MACE-MPA-0 (machine-learned potential) run on Sr2FeAuO6 (R-3) (remark: not the ground state) finished: softest optical mode frequency at q = 0 (negative if unstable) = 36.28 1/cm
r²SCAN+rVV10 run on 2H-tungsten ditelluride, under uniaxial strain of +1.6% in the [0001] direction, other dimensions fixed finished: softest optical mode frequency at q = 0 (negative if unstable) = 19.16 1/cm
PBEsol run on Ta5Ru (Cmmm), +4.5% uniaxial strain along [100] finished: softest optical mode frequency at q = 0 (negative if unstable) = 102.9 1/cm
PET-OMat-S (machine-learned potential) run on SrAuAs (P63/mmc) finished: softest optical mode frequency at q = 0 (negative if unstable) = 47.92 1/cm
r2SCAN run on Ga2AlAsSb2 (Imm2) finished: softest optical mode frequency at q = 0 (negative if unstable) = 62.36 1/cm
r2SCAN run on Na2SnGeCl6 (R3) finished: softest optical mode frequency at q = 0 (negative if unstable) = 41.93 1/cm, mean electronic dielectric constant ε∞ = 2.821, long-wavelength index of refraction (isotropic average) = 1.680
EAM (force field) run on B19 TiAu (Pmma), (100) in-plane biaxial strain of -1% finished: softest optical mode frequency at q = 0 (negative if unstable) = 50.45 1/cm
HSE06 run on Co2AlSi2 (P-3m1), (10-10) in-plane biaxial strain of -0.75% finished: softest optical mode frequency at q = 0 (negative if unstable) = 234.1 1/cm
SevenNet-0+D3(BJ) (machine-learned potential) run on In2Ga2S3Se (R3m), (0001) in-plane biaxial strain of +2% finished: softest optical mode frequency at q = 0 (negative if unstable) = 19.91 1/cm
HSE06 run on ordered ScSi0.5Ge0.5 (Amm2), +3.38% shear deformation between [010] and [001] finished: softest optical mode frequency at q = 0 (negative if unstable) = 151.8 1/cm
SOGGA run on Lu2NiZn (Fm-3m) finished: softest optical mode frequency at q = 0 (negative if unstable) = 84.15 1/cm
r2SCAN run on magnesium metavanadate (MgV2O6) (C2/m), P = 8 GPa finished: softest optical mode frequency at q = 0 (negative if unstable) = 184.7 1/cm, average lattice thermal conductivity at room temperature = 7.703 W/(m·K), average κL at room temperature (isotopically pure) = 7.728 W/(m·K)
Stillinger-Weber (force field) run on Hg3SeTe2 (I-4m2), under uniaxial strain of -2.25% in the [100] direction, other dimensions fixed finished: softest optical mode frequency at q = 0 (negative if unstable) = 44.69 1/cm
PBEsol run on SnPt3Ge2 (P6/mmm) finished: softest optical mode frequency at q = 0 (negative if unstable) = -33.45 1/cm
MACE-MPA-0 (machine-learned potential) run on SrCaAuBi (F-43m) finished: softest optical mode frequency at q = 0 (negative if unstable) = 48.50 1/cm
SevenNet-l3i5 (machine-learned potential) run on Rb4OCl2 (I4/mmm) finished: softest optical mode frequency at q = 0 (negative if unstable) = 13.13 1/cm